First-principles data

At the PET-MAD-S 1.6 (machine-learned potential) level, CdZnS₂ in No. 156 (uniaxial strain ∥ [11̄00]: -0.75%) shows a strain energy of 0.268 meV/atom and a uniaxial stress (tension positive) of -0.476 GPa. At the PET-MAD-S 1.6 (machine-learned potential) level, alumotantite (aluminum tantalate) ((001) biaxial strain, ε = -0.5%) shows a strain energy of 0.694 meV/atom and a direction-averaged in-plane stress σ_ip (positive for tension) of -2.224 GPa. According to PET-MAD-S 1.6 (machine-learned potential), Ag2TaNbO6 in R3 (+3% biaxial strain in the (0001) plane, other dimensions held) has a strain energy of 21.53 meV/atom and a direction-averaged in-plane stress σ_ip (positive for tension) of 8.615 GPa. According to WC, SnGeO₄ in No. 65 (uniaxial strain ∥ [001]: +3%) (remark: doubtful: it includes the strain energy of another functional's geometry) has a strain energy of 13.83 meV/atom. According to MACE-MPA-0 (machine-learned potential), GdLaRu₄Si₄ in No. 65 ((010) biaxial strain, ε = -0.5%) has a strain energy of 0.739 meV/atom and a direction-averaged in-plane stress σ_ip (positive for tension) of -1.354 GPa. At the PET-OMAD-S (machine-learned potential) level, silver selenide in No. 225 ((001) biaxial strain, ε = +2.4%) shows a strain energy of -0.316 meV/atom and a direction-averaged in-plane stress σ_ip (positive for tension) of 0.229 GPa. At the MACE-MPA-0 (machine-learned potential) level, MgZn₄O₅ in No. 156 ((0001) biaxial strain, ε = -1%) shows a strain energy of 1.680 meV/atom and a direction-averaged in-plane stress σ_ip (positive for tension) of -2.204 GPa. At the PET-OMAD-S (machine-learned potential) level, zirconia in No. 29 (uniaxial strain ∥ [001]: -1.2%) shows a strain energy of 1.366 meV/atom and a uniaxial stress (tension positive) of -3.307 GPa. At the GFN1-xTB (tight binding) level, WMo3Se8 in P-6m2 (+1% uniaxial strain along [1-100], other dimensions held) shows a strain energy of 0.834 meV/atom and a uniaxial stress (tension positive) of 1.344 GPa. According to SevenNet-l3i5 (machine-learned potential), Na3Sb in Pmm2 (+2.4% uniaxial strain along [010], other dimensions held) has a strain energy of 1.986 meV/atom and a uniaxial stress (tension positive) of 0.912 GPa. At the DFT-PBEsol level, Sc₄InN₅ in No. 166 ((0001) biaxial strain, ε_∥ = +1.6%, ε_⊥ = 0) shows a strain energy of 9.197 meV/atom and a direction-averaged in-plane stress σ_ip (positive for tension) of 7.860 GPa. According to DFT (LDA), α-tin monoxide in No. 129 ((001) biaxial strain, ε = +1.6%) has a strain energy of 4.868 meV/atom and a direction-averaged in-plane stress σ_ip (positive for tension) of 2.907 GPa. At the PET-OMAD-S (machine-learned potential) level, AuCuCd₂Pb₂ in No. 22 (+3% [001] uniaxial strain, lateral dimensions fixed) shows a strain energy of 3.552 meV/atom and a uniaxial stress (tension positive) of 1.725 GPa. According to PBE+D3(BJ), SrHgPBr in No. 25 (uniaxial strain ∥ [010]: +1%) has a strain energy of 0.441 meV/atom and a uniaxial stress (tension positive) of 0.490 GPa. At the DFT-PBE level, cubic cesium lead fluoride ((001) biaxial strain, ε = -1%) shows a strain energy of 1.800 meV/atom and a direction-averaged in-plane stress σ_ip (positive for tension) of -0.943 GPa. According to DFT-r2SCAN, BaSrHf₂O₆ in No. 225 ((001) biaxial strain, ε = -2.4%) (remark: doubtful) has a strain energy of 22.69 meV/atom. At the PET-OMat-S (machine-learned potential) level, rh-indium oxide (uniaxial strain ∥ [112̄0]: +1.5%) shows a strain energy of 1.648 meV/atom and a uniaxial stress (tension positive) of 2.672 GPa. At the MACE-MPA-0 (machine-learned potential) level, BaPbZr₂O₆ in No. 107 (+1% [100] uniaxial strain, lateral dimensions fixed) shows a strain energy of 1.108 meV/atom and a uniaxial stress (tension positive) of 2.301 GPa. At the GFN1-xTB (tight binding) level, wurtzite GaN in P63mc (+2.4% biaxial strain in the (0001) plane) shows a strain energy of 9.562 meV/atom and a direction-averaged in-plane stress σ_ip (positive for tension) of 4.709 GPa. According to PET-OMat-S+D3(BJ) (machine-learned potential), Sb₂SeTe₂ in No. 160 (uniaxial strain ∥ [112̄0]: -1%) has a strain energy of 0.357 meV/atom and a uniaxial stress (tension positive) of -0.395 GPa. According to GFN1-xTB (tight binding), WZ indium phosphide (uniaxial strain ∥ [11̄00]: +1.6%) has a strain energy of 1.542 meV/atom and a uniaxial stress (tension positive) of 1.169 GPa. At the Stillinger-Weber (force field) level, Zn₂SeTe in No. 6 ((001) biaxial strain, ε = -0.75%) shows a strain energy of 1.275 meV/atom and a direction-averaged in-plane stress σ_ip (positive for tension) of -1.076 GPa. According to PET-OMAD-S (machine-learned potential), MgZn₅O₆ in No. 157 ((101̄0) biaxial strain, ε_∥ = +2%, ε_⊥ = 0) has a strain energy of 8.729 meV/atom and a direction-averaged in-plane stress σ_ip (positive for tension) of 5.671 GPa. At the rigid-ion Morse (force field) level, Mg2TiSiO6 in R3 (-1.2% uniaxial strain along [0001]) shows a strain energy of 1.225 meV/atom and a uniaxial stress (tension positive) of -3.320 GPa.